Computed values

Crystal	Space group	Case	Theory	Remark	Result	expt.
orthorhombic AcCu<sub>2</sub>P<sub>2</sub>	Pnma, orthorhombic	without spin polarization	r²SCAN	-	formation energy -0.85 eV/atom	-
trigonal Sr<sub>2</sub>TeBr<sub>2</sub>(0001) slab	P-3m1, trigonal	-	r2SCAN+rVV10	-	semilocal ionisation energy 6.10 eV; semilocal electron affinity 2.80 eV	-
Mg12Zn3TcTe16	I-43m	-	r2SCANh	-	formation energy -0.90 eV/atom	-
tetragonal HfTe<sub>4</sub>(210) slab	P4/mcc, tetragonal	-	r2SCAN+rVV10	-	surface energy 0.39 J/m2	-
orthorhombic ordered Ga<sub>0.25</sub>Al<sub>0.75</sub>Sb	Pmn2<sub>1</sub>, orthorhombic	-	r2SCAN+rVV10	-	magnetic moment 0.00 μB/atom	-
tetragonal Be<sub>2</sub>GeSiN<sub>4</sub>	I-4, tetragonal	-	r²SCAN	-	magnetic moment 0.00 μB/atom	-
double perovskite Ca<sub>2</sub>MgTeO<sub>6</sub>	-	-	r2SCAN, at 300 K with vibrations	-	volume at 300 K with vibrations by r2SCAN 11.83 Å³ per atom	-
rhombohedral NbVC<sub>2</sub>(10-14) slab	R-3m, rhombohedral	-	r²SCAN	on (10−14), O next to Nb, H to C and Nb	barrier to splitting adsorbed H2O in r2SCAN 0.61 eV; transition-state energy for splitting H2O in r2SCAN -0.06 eV	-
HfPd2	P6222	-	r2SCAN+rVV10	-	volume 16.5 Å³/atom	-
monoclinic Bi<sub>17</sub>CmSb<sub>6</sub>Se<sub>36</sub>	Pm, monoclinic	-	r2SCAN+rVV10	the magnetic order is undecided	largest atomic moment 6.74 μB; magnetisation 0.05 T; lead of parallel spins over the best other order 0.0 meV per magnetic atom	-
orthorhombic Cs<sub>2</sub>K<sub>2</sub>ZnIn<sub>2</sub>As<sub>4</sub>	Pccm, orthorhombic	-	r2SCAN, with faces that a learned potential relaxed and DFT didn't	-	formation energy of a 5 nm particle, from slabs that a learned potential relaxed and DFT didn't -0.505 eV per atom	-
Ti2O	Fd-3m	-	r²SCAN	-	density 5.09 g/cm³; energy above competing phases 157 meV/atom; cohesive energy 5.90 eV/atom; states at Fermi level 0.42 per eV per atom	Ti2O (hexagonal, P-3m1): density = 5 g/cm³ (X-ray density)